Computed values

According to r2SCAN, v_Ni× (site 1 of 4) in Sc3Ni8In (R3m, No. 160) (36-atom cell, μi = μi(pure element)) has a formation energy of 1.52 eV. At the r2SCAN level, Mo_Nb× in ordered NbW0.5Mo0.5 (P4/mmm, No. 123) (32-atom cell, μi = μi(pure element)) shows a formation energy of 0.00 eV. According to HSE06, Si_Zn× (4-fold site) in Ba3Zn4Si4 (Immm, No. 71) (33-atom cell, μi = μi(pure element)) (remark: doubtful: it includes the strain energy of another functional's geometry) has a formation energy of 0.64 eV. According to rev-vdW-DF2, H_i× in K2Mo3As3 (P-6m2, No. 187) (32-atom cell, μi = μi(pure element)) (remark: doubtful: it includes the strain energy of another functional's geometry) has a formation energy of -0.55 eV. At the HSE06 level, v_C× (next to 3 Ta and 3 Ti) in Ta3WTi2C6 (P-1, No. 2) (24-atom cell, μi = μi(pure element)) (remark: doubtful: it includes the strain energy of another functional's geometry) shows a formation energy of 0.83 eV. According to LDA, v_S× (next to 1 As and 2 In) in a sheet of InAsS3 (20-atom cell, μi = μi(pure element)) (remark: doubtful: it includes the strain energy of another functional's geometry) has a formation energy of 2.26 eV. According to PET-OMAD-S (machine-learned potential), v_Cu× (13-fold site) in ScCu5Sn2 (P4/mmm, No. 123) (32-atom cell, μi = μi(pure element)) has a formation energy of -0.01 eV. At the rVV10 level, H_i× in MgTa3B8 (P6/mmm, No. 191) (48-atom cell, μi = μi(pure element)) (remark: doubtful: it includes the strain energy of another functional's geometry) shows a formation energy of 1.01 eV. According to r2SCAN, O_i× in BaPtTe (P6_3/mmc, No. 194) (24-atom cell, μi = μi(pure element)) has a formation energy of -1.67 eV. At the LDA level, v_H× (site 2 of 2) in BaH4O2Br2 (C2/c, No. 15) (36-atom cell, μi = μi(pure element)) (remark: doubtful: it includes the strain energy of another functional's geometry) shows a formation energy of 2.97 eV. At the MACE-MPA-0 (machine-learned potential) level, Ni_Ru× in RuNi6Cu (P4/mmm, No. 123) (32-atom cell, μi = μi(pure element)) shows a formation energy of -0.31 eV. At the r2SCAN+SOC level, a neutral Zn vacancy (site 2 of 4) in Mg4LaZn8 (C2/m) (26-atom cell, from the pure elements) (remark: doubtful: it includes the strain energy of another functional's geometry) shows a formation energy of 1.15 eV. According to r2SCAN, Ga_Cu× in CuGaSn2O6 (R3, No. 146) (40-atom cell, μi = μi(pure element)) has a formation energy of -0.93 eV. According to HSE06, B_i× in Ta3W2Mo2P7 (P3m1, No. 156) (42-atom cell, μi = μi(pure element)) (remark: doubtful: it includes the strain energy of another functional's geometry) has a formation energy of 2.09 eV. According to LDA, v_Ga× in Zr3GaO (Cmcm, No. 63) (30-atom cell, μi = μi(pure element)) (remark: doubtful: it includes the strain energy of another functional's geometry) has a formation energy of 3.31 eV. According to HSE06, a neutral N vacancy (next to 2 Mo and 3 Ta) in Ta2MoN3 (Pmc21) (24-atom cell, from the pure elements) (remark: doubtful: it includes the strain energy of another functional's geometry) has a formation energy of 1.71 eV. At the PBEsol level, v_Cd× (site 3 of 3) in MgCd5Te6 (R3, No. 146) (24-atom cell, μi = μi(pure element)) shows a formation energy of 2.73 eV. According to GAM, Y_i× in Y4FeGa12 (Im-3m, No. 229) (34-atom cell, μi = μi(pure element)) (remark: doubtful: it includes the strain energy of another functional's geometry) has a formation energy of 4.74 eV. According to r2SCAN, a neutral N vacancy (3-fold site) in RbLaSiC4N8 (I-4) (30-atom cell, from the pure elements) has a formation energy of 3.18 eV. According to PBEsol+D3(BJ), a neutral P vacancy (site 5 of 5) in Ga6AlP5As2 (Cm) (42-atom cell, from the pure elements) (remark: doubtful: it includes the strain energy of another functional's geometry) has a formation energy of 3.95 eV. According to r2SCAN, v_P× in Ga6P2As3Sb (Pmm2, No. 25) (24-atom cell, μi = μi(pure element)) has a formation energy of 3.49 eV. At the r2SCAN+rVV10 level, Si_Li× in Li2IrSi3 (P6_3/mmc, No. 194) (36-atom cell, μi = μi(pure element)) shows a formation energy of 1.96 eV. At the PBEsol level, Ru_Na× in NaSr2RuO6 (P2_1/c, No. 14) (40-atom cell, μi = μi(pure element)) shows a formation energy of -0.14 eV. According to PET-OMAD-S (machine-learned potential), a neutral Sr vacancy in SrRu2GeAs (I4mm) (25-atom cell, from the pure elements) has a formation energy of 3.47 eV.